Compound & Space group & Functional & Result \\
\hline
BaInSn$_4$ & F$\bar{4}$3m, cubic & r²SCAN & colour CIELAB (L*) 89; colour CIELAB (a*) 2; colour CIELAB (b*) -1; colour CIELAB (C*) 2 \\
Sc4Ru2CuZn & R-3m & r²SCAN & energy of formation -0.49 eV/atom \\